| Compound | Space group | Theory | Bulk modulus [GPa] |
|---|---|---|---|
| La4NdRu4As2P2O6 | I4/mmm, tetragonal | r²SCAN | 89 |
| ordered Ga0.75Al0.25P | I-42m, tetragonal | r²SCAN | 88 |